DFT results

formula & space group & case & method & remark & result & lab value \\
\hline
Sc4In3N7 & I4/mmm & -1% biaxial strain in the (001) plane & r2SCAN meta-GGA & - & harmonic average of the effective mass of holes over crystal directions 0.491 m0; elastic strain energy 3.085 meV/atom; mean in-plane stress σ$_{∥}$ (positive = tensile) -3.939 GPa & - \\
tetragonal Na$_{2}$HI & P4/mmm & - & SCAN & - & harmonic average of the effective mass of holes over crystal directions 1.373 m0; median photon energy of the optical transitions 7.166 eV & - \\
cubic krypton (Kr) & Fm$\bar{3}$m & under an applied pressure of 6 GPa & TASK & doubtful & harmonic average of the effective mass of holes over crystal directions 1.212 m0 & - \\
C6H10Br2HgN2S4 & P-1 & at 1.5 GPa & r2SCAN+D3(BJ) & - & harmonic average of the effective mass of holes over crystal directions 2.999 m0 & - \\
triclinic Li$_{2}$InGaSe$_{2}$Te$_{2}$ & P1 & - & DFT (PBEsol) & doubtful & harmonic average of the effective mass of holes over crystal directions 0.724 m0 & - \\
rhombohedral NbSeSH & R3m & - & rVV10 & - & harmonic average of the effective mass of holes over crystal directions 1.053 m0 & - \\
orthorhombic Sr$_{2}$ZrPbO$_{6}$ & Pmma & - & TM & - & harmonic average of the effective mass of holes over crystal directions 2.827 m0; energy difference ΔE with respect to the C2/m ordered configuration 1.982 meV/atom & - \\
cubic LiScRhSb & F$\bar{4}$3m & - & r2SCAN meta-GGA & - & harmonic average of the effective mass of holes over crystal directions 0.329 m0; modulus of rigidity (Hill average) 60.49 GPa; aggregate Young's modulus Y (VRH) 154.7 GPa; C$_{11}$ 166.5 GPa; C$_{12}$ 91.56 GPa & - \\
rhombohedral BaB$_{2}$HfO$_{6}$ & R$\bar{3}$ & - & r2SCAN meta-GGA & - & harmonic average of the effective mass of holes over crystal directions 2.915 m0; modulus of rigidity (Hill average) 44.16 GPa; aggregate Young's modulus Y (VRH) 115.7 GPa; C$_{11}$ 261.8 GPa; C$_{12}$ 76.55 GPa & - \\
orthorhombic Li$_{12}$As$_{2}$BiP & Imm2 & uniaxial ε_[010] = -3.6%, ε$_{⊥}$ = 0 & DFT (PBEsol) & doubtful & harmonic average of the effective mass of holes over crystal directions 0.418 m0 & - \\
tetragonal Mg$_{2}$SnTe$_{4}$ & I$\bar{4}$2m & - & BLYP+D3(BJ) & - & harmonic average of the effective mass of holes over crystal directions 0.645 m0; modulus of rigidity (Hill average) 11.82 GPa; aggregate Young's modulus Y (VRH) 31.13 GPa; C$_{11}$ 35.73 GPa; C$_{12}$ 18.63 GPa & - \\
trigonal Ga$_{7}$AlTe$_{3}$Se$_{5}$ & P3m1 & +0.75% (0001) biaxial strain & rev-vdW-DF2 & doubtful: the gap is so narrow that the bands may be inverted & harmonic average of the effective mass of holes over crystal directions 0.092 m0 & - \\
monoclinic C$_{10}$F$_{8}$ & P2$_{1}$/c & uniaxial ε_[010] = +2.4%, ε$_{⊥}$ = 0 & rVV10 & doubtful & harmonic average of the effective mass of holes over crystal directions 8.331 m0 & - \\
monoclinic HfZrMo$_{4}$O$_{16}$ & C2 & +1% (001) biaxial strain & r2SCAN meta-GGA & doubtful & harmonic average of the effective mass of holes over crystal directions 2.103 m0 & - \\
rhombohedral Mg$_{4}$Ge$_{3}$Se$_{5}$Te$_{2}$ & R3m & -1% (0001) biaxial strain & r2SCAN meta-GGA & - & harmonic average of the effective mass of holes over crystal directions 0.734 m0; elastic strain energy 1.797 meV/atom; mean in-plane stress σ$_{∥}$ (positive = tensile) -1.230 GPa & - \\
monoclinic KLiZn$_{3}$O$_{4}$ & Cm & - & DFT-LDA & - & harmonic average of the effective mass of holes over crystal directions 1.067 m0 & - \\
Y2Si2O7 & Fd-3m & +1% uniaxial strain along [110] & mTASK & doubtful & harmonic average of the effective mass of holes over crystal directions 1.585 m0 & - \\
orthorhombic BaAgNaSe$_{2}$ & Cmme & - & HSE06 hybrid DFT & doubtful & harmonic average of the effective mass of holes over crystal directions 1.617 m0 & - \\
titanium(IV) oxide(B) & - & - & DFT (PBEsol) & doubtful & harmonic average of the effective mass of holes over crystal directions 3.801 m0 & TiO2 (anatase, I41/amd): hole mass = 0.8 m_e (298 K) \\
cubic Sr$_{3}$PbO$_{4}$ & Pm$\bar{3}$m & - & r2SCAN meta-GGA & - & harmonic average of the effective mass of holes over crystal directions 0.187 m0; modulus of rigidity (Hill average) 54.66 GPa; aggregate Young's modulus Y (VRH) 137.8 GPa; C$_{11}$ 184.1 GPa; C$_{12}$ 51.97 GPa & - \\
open-framework elemental silicon (Si24) & Cmcm & - & DFT-LDA & - & harmonic average of the effective mass of holes over crystal directions 0.295 m0 & Si (phase not stated): hole mass = 0.16 m_e (smallest effective mass) \\
Lu8O8H7F & R3m & at 20 GPa & r2SCAN meta-GGA & - & harmonic average of the effective mass of holes over crystal directions 1.290 m0 & - \\
tetragonal Tl$_{2}$ZnF$_{4}$ & I4/mmm & - & DFT (PBEsol) & - & harmonic average of the effective mass of holes over crystal directions 1.613 m0; median photon energy of the optical transitions 7.062 eV; modulus of rigidity (Hill average) 7.56 GPa; aggregate Young's modulus Y (VRH) 21.54 GPa; C$_{11}$ 80.37 GPa & - \\
chalcopyrite cadmium silicon diarsenide & I$\bar{4}$2d & - & r2SCAN meta-GGA & - & harmonic average of the effective mass of holes over crystal directions 0.161 m0 & - \\
orthorhombic carbon dioxide (CO$_{2}$) & C222$_{1}$ & - & HSE06 hybrid DFT & doubtful & harmonic average of the effective mass of holes over crystal directions 2.163 m0 & - \\
monoclinic C$_{7}$H$_{4}$Cl$_{2}$O & P2$_{1}$ & -1.5% (001) biaxial strain & r2SCAN+D3(BJ) & doubtful & harmonic average of the effective mass of holes over crystal directions 2.415 m0 & - \\
triclinic C$_{14}$H$_{12}$O$_{8}$S$_{4}$ & P$\bar{1}$ & -1% (001) biaxial strain & r2SCAN+D3(BJ) & - & harmonic average of the effective mass of holes over crystal directions 2.095 m0 & - \\
monoclinic Cd$_{4}$Se$_{3}$Te & Cm & +2.4% (100) biaxial strain & r2SCAN meta-GGA & - & harmonic average of the effective mass of holes over crystal directions 0.243 m0; elastic strain energy 7.834 meV/atom; mean in-plane stress σ$_{∥}$ (positive = tensile) 1.809 GPa & - \\
cubic Cd$_{4}$Te$_{3}$Se & P$\bar{4}$3m & +1.6% equibiaxial strain in (001), other strain components zero & r2SCAN meta-GGA & - & harmonic average of the effective mass of holes over crystal directions 0.212 m0; mean in-plane stress σ$_{∥}$ (positive = tensile) 1.367 GPa & - \\
tetragonal Rb$_{2}$MoOCl$_{5}$ & I4mm & - & DFT-LDA & doubtful: the gap is so narrow that the bands may be inverted & harmonic average of the effective mass of holes over crystal directions 2.178 m0 & - \\
monoclinic PS$_{3}$F & Pc & - & rev-vdW-DF2 & - & harmonic average of the effective mass of holes over crystal directions 1.116 m0 & - \\
monoclinic C$_{12}$H$_{12}$S$_{4}$ & P2$_{1}$/c & under an applied pressure of 8 GPa & rVV10 & doubtful: the cell isn't fully relaxed & harmonic average of the effective mass of holes over crystal directions 0.586 m0 & - \\